Relaxed structures from a DFT study of the reaction Si2H6* → 2 SiH3* on Si-terminated TaSi2(10-12) precovered with 7.9 CH3O per nm²

They can include metastable forms and reference structures, such as a clean host or a free molecule. Learned potentials proposed many of the starting structures, and made any amorphous part.

A slab (C12H36O12Si60Ta27), relaxed in rev-vdW-DF2 with the first 45 atoms held:
147
Lattice="14.3049 0 0 -4.6427 10.6756 0 0 0 25" pbc="T T F"
Si 10.787 1.638 6
Si 6.519 2.264 6.038
Si -0.298 5.197 6
Si 9.74 5.822 6.038
Si 2.923 8.755 6
Si -1.344 9.381 6.038
Si 13.721 0.529 6.488
Si 2.636 4.087 6.488
Si 5.857 7.646 6.488
Ta 8.317 0.564 6.88
Si 4.068 1.101 6.86
Ta 11.538 4.123 6.88
Si 7.289 4.66 6.86
Ta 0.454 7.681 6.88
Si 10.509 8.218 6.86
Ta 0.257 3.004 7.31
Ta 3.478 6.563 7.31
Ta 6.698 10.121 7.31
Ta 1.67 0.107 7.74
Ta 4.891 3.665 7.74
Ta 8.112 7.224 7.74
Si 9.069 3.049 7.759
Si -2.015 6.607 7.759
Si 1.205 10.166 7.759
Si 12.182 1.921 8.132
Si 1.098 5.48 8.132
Si 4.319 9.038 8.132
Si 6.761 2.045 8.581
Si 2.493 2.671 8.62
Si 9.981 5.604 8.581
Si 5.714 6.229 8.62
Si -1.103 9.162 8.581
Si 8.935 9.788 8.62
Si 9.695 0.936 9.069
Si -1.389 4.494 9.069
Si 1.831 8.053 9.069
Si 0.042 1.508 9.442
Si 3.263 5.067 9.442
Si 6.483 8.625 9.442
Ta 4.291 0.971 9.461
Ta 7.512 4.53 9.461
Ta 10.733 8.088 9.461
Ta 10.536 3.411 9.891
Ta -0.548 6.97 9.891
Ta 2.672 10.528 9.891
Ta 11.951 0.521 10.318
Si 5.024 3.468 10.315
Ta 0.855 4.041 10.302
Si 8.256 7.035 10.35
Ta 4.065 7.644 10.34
Si -2.846 10.552 10.307
Si 8.135 2.32 10.689
Si 11.369 5.888 10.717
Si 0.315 9.436 10.657
Si 9.194 9.578 11.137
Si 4.958 10.227 11.146
Si 2.678 2.429 11.209
Si 12.777 3.071 11.194
Si 1.711 6.637 11.231
Si 5.88 6.076 11.258
Si -2.238 8.431 11.664
Si 5.692 1.381 11.754
Si 8.838 4.975 11.756
Ta 0.22 1.306 12.026
Si 10.303 1.944 11.978
Ta 3.478 4.896 11.998
Ta 6.781 8.593 12.018
Si -0.79 5.467 12.134
Si 2.48 9.026 12.111
Ta 3.338 0.193 12.339
Ta 6.492 3.837 12.389
Ta 9.779 7.363 12.495
Ta 11.142 4.404 12.838
Ta 0.013 8.036 12.778
Ta 7.996 0.811 12.858
Si 1.166 4.116 12.876
Si 12.255 1.748 13.343
Si 4.126 2.664 13.319
Si 7.306 6.44 13.345
Si 4.581 8.874 13.344
Si -3.455 9.755 13.298
Si 8.765 3.166 13.456
Si 0.92 10.297 13.526
Si 8.462 9.877 13.639
O 0.734 2.662 13.728
Si 1.557 6.282 13.693
Si -2.201 6.822 13.755
O 3.273 6.085 14.008
Si 10.352 0.363 14.113
O 6.397 5.216 14.246
O 12.222 3.25 14.367
O 8.719 6.613 14.366
O 6.651 0.377 14.652
O 9.649 4.01 14.688
H 1.961 1.492 14.907
C 1.168 2.242 15.025
O 4.242 2.785 15.014
O 4.233 8.451 14.95
H -0.481 4.302 15.199
O 8.362 9.811 15.344
C 3.421 5.637 15.368
H 0.312 1.783 15.533
C -1.423 3.821 15.505
H 4.449 5.319 15.517
O -2.271 6.935 15.457
H 1.53 3.107 15.599
C 6.661 4.719 15.572
H 2.766 4.771 15.564
H 6.221 8.585 15.614
H 3.977 0.814 15.673
H 6.006 3.855 15.732
H 7.706 4.425 15.663
O 10.14 0.361 15.78
C 8.895 6.918 15.755
H 12.235 4.596 15.935
H 9.854 7.434 15.866
C 5.237 8.192 15.917
H -3.927 9.868 15.902
H 10.697 2.8 16.023
C 9.85 3.486 16.009
H 3.155 6.466 16.042
H 2.977 9.767 15.976
C 2.287 10.618 16
C 4.167 1.837 16.055
H 5.333 7.112 16.09
H 8.071 7.55 16.113
H -0.365 7.572 16.057
H -1.644 8.817 16.117
H 8.955 2.933 16.338
H -1.225 3.04 16.256
H 6.444 5.501 16.317
H 8.931 5.987 16.334
C -1.434 7.743 16.276
C 9.362 10.008 16.32
H 7.392 0.789 16.528
H 1.343 10.333 16.487
H 11.902 1.116 16.62
H 5.114 1.833 16.618
H 10.047 4.328 16.689
H 13.942 0.347 16.753
H 3.356 2.112 16.755
C 11.001 0.537 16.884
H 4.943 8.673 16.866
H 9.219 9.285 17.14
H -1.639 7.487 17.328
H 6.686 10.239 17.281
H 10.448 1.074 17.674
